iodine dioxide fluoride (space group Pnma)
functional: r²SCAN+D4
energy of formation: -0.63 eV per atom

Ti2Fe3BiSb (space group Fd-3m)
functional: DFT (PBEsol)
energy of formation: -0.13 eV per atom

europium(II) carbodiimide (space group R-3m)
functional: r2SCAN meta-GGA
energy of formation: -0.94 eV per atom

BaZn2Ge2O7 (space group Cmcm)
functional: r2SCAN meta-GGA
energy of formation: -2.06 eV per atom

NbTe2I2 (space group C2/m)
functional: r²SCAN+rVV10
energy of formation: -0.48 eV per atom

VCr4GaGe2 (space group I4/mcm)
functional: r2SCAN meta-GGA
energy of formation: -0.13 eV per atom

NaBa (space group Cmcm)
functional: DFT (PBE)
energy of formation: 0.02 eV per atom

Cs2InBSe5 (space group Cc)
functional: r2SCAN meta-GGA
energy of formation: -0.85 eV per atom

KCrVO6 (space group P-1)
functional: DFT (PBEsol)
energy of formation: -2.06 eV per atom

chalcopyrite copper thiogallate
functional: r2SCAN meta-GGA
energy of formation: -0.71 eV per atom

VFe2Ru (space group P4mm)
functional: r2SCAN meta-GGA
energy of formation: -0.17 eV per atom

NbTe2Cl5 (space group P-1)
functional: r²SCAN+rVV10
energy of formation: -1.13 eV per atom

CoO (space group R-3m)
functional: r²SCAN+U
energy of formation: -0.92 eV per atom
experimental value: CoO (cubic, Fm-3m): formation enthalpy -237.9 kJ/mol (298.15 K)

LuZrNS (space group R3m)
functional: DFT (PBE)
energy of formation: -1.75 eV per atom

Zn3PBr3 (space group Pm)
functional: r²SCAN+rVV10
energy of formation: -0.76 eV per atom

Sc2OsTl (space group P4/mmm)
functional: r2SCAN meta-GGA
energy of formation: -0.49 eV per atom